{"formula": "Mg3Zn3S4Se2", "sg": "P3m1", "xc": "WC", "computed minimum vertical band gap [eV]": 1.674}
{"formula": "triclinic ZnInAlSeTe₃", "sg": "P1", "xc": "vdW-DF2", "lowest zone-center optical phonon frequency (negative if imaginary) [cm-1]": 56.56}